## Zr3Zn4In2 [C2/m, #12]
r2SCAN results
remark: metallic, and in good metals electrons carry most of the heat
K/G: 1.51
longitudinal elastic wave velocity (vl): 5.19 km/s
vt: 3.08 km/s
Debye-averaged speed of sound: 3.41 km/s
Debye temperature: 383 K
minimum lattice thermal conductivity κ_min: 0.90 W m-1 K-1